According to r²SCAN, an extra F atom in amorphous Ti35Al15N50 (in one cell, at the highest saddle of the easiest endless path, with nearby atoms Ti 2.00, Al 2.27, N 2.28 Å away) (remark: a learned potential made the glass) has an imaginary vibrational frequency of F in the fixed host (lowest of three modes) of 82 cm⁻¹, a vibrational wavenumber of F in the frozen host (intermediate of three modes) of 303 1/cm and a ν_max of the three F modes (host fixed) of 427 1/cm.